First-principles data

1. Zn5Pd [Amm2]: vdW-DF3-opt1 (remark: doubtful: it includes the strain energy of another functional's geometry) formation energy -0.21 eV per atom
2. Sc5Bi4Te [I4/m]: DFT-r2SCAN formation energy -0.96 eV per atom